Compound & Case & Functional & Remark & C_Q(¹⁷O) [MHz] \\
\hline
amorphous InGaZnO4 of low density (5.24 g/cm³) & O atom (bonded to 2 In and 1 Ga; 2.74 Å from the defect) at an O vacancy (charge 0; the missing O was bonded to 2 In and 1 Ga; nearest metals In at 1.7 Å, In at 1.8 Å, Ga at 2.2 Å, Ga at 2.9 Å and In at 3.4 Å) & LAK on r²SCAN geometries & such values missed their lab check; a learned potential made the glass & 3.46 \\